[r2SCAN+rVV10] MgCoCuO4 (magnesium cobalt copper oxide) [Imma], neutral oxygen vacancy defect (4-fold site), 28-atom host supercell: total spin moment ms of the cell = 8 μ_B, largest local spin magnetic moment μ_spin = 1.511 μ_B
[PBEsol+SOC] orthorhombic lanthanum tantalate, barium substitutional on lanthanum, sublattice concentration 1/4: total spin moment ms of the cell = 0.988 μ_B, largest local spin magnetic moment μ_spin = 0.348 μ_B, largest magnitude of the atomic orbital moment μL = 0.006 μ_B
[mTASK] La2PbTiO6 (lanthanum lead titanium oxide) [R3], phosphorus substitutional on oxygen (site 1 of 2), sublattice concentration 1/24: total spin moment ms of the cell = 1 μ_B, largest local spin magnetic moment μ_spin = 0.245 μ_B
[r2SCAN+rVV10] AuAgF6 [P312], neutral Cu interstitial, 24-atom cell: total spin moment ms of the cell = 1 μ_B, largest local spin magnetic moment μ_spin = 0.669 μ_B
[r2SCAN+rVV10] TiFeIrGa intermetallic [F-43m], palladium substitutional on iridium, sublattice concentration 1/8 (remark: doubtful): total spin moment ms of the cell = 1.094 μ_B, largest local spin magnetic moment μ_spin = 1.154 μ_B
[EV93] NaGaTe2 (sodium gallium telluride) [I-42d], silicon substitutional on gallium, sublattice concentration 1/8: total spin moment ms of the cell = 0.995 μ_B, largest local spin magnetic moment μ_spin = 0.157 μ_B
[r²SCAN] Zn3Al2Se6 (zinc aluminum selenide) [R3], tin substitutional on aluminum (site 1 of 2), sublattice concentration 1/8: total spin moment ms of the cell = 1 μ_B, largest local spin magnetic moment μ_spin = 0.176 μ_B
[HSE] CdSnZn2Te4 (cadmium tin zinc telluride) [I-4], antimony substitutional on cadmium, sublattice concentration 1/4 (remark: doubtful): total spin moment ms of the cell = 0.500 μ_B, largest local spin magnetic moment μ_spin = 0.170 μ_B
[DFT-LDA] CaInCl3 (calcium indium chloride) [Cmcm], zinc substitutional on indium, sublattice concentration 1/6: total spin moment ms of the cell = 1 μ_B, largest local spin magnetic moment μ_spin = 0.781 μ_B
[r2SCAN+rVV10] NaYCoWO6 [P21], neutral Y-on-W antisite, 40-atom cell: total spin moment ms of the cell = 15 μ_B, largest local spin magnetic moment μ_spin = 2.941 μ_B
[HSE] MgCr5Se8 (magnesium chromium selenide) [I-4m2], molybdenum substitutional on chromium (4-fold site), sublattice concentration 1/10: total spin moment ms of the cell = 32 μ_B, largest local spin magnetic moment μ_spin = 3.904 μ_B
[GGA-PBEsol] Ca2MgS3 (calcium magnesium sulfide) [P-3m1], chlorine substitutional on sulfur (next to 6 Ca), sublattice concentration 1/12 (remark: doubtful): total spin moment ms of the cell = 0.336 μ_B, largest local spin magnetic moment μ_spin = 0.015 μ_B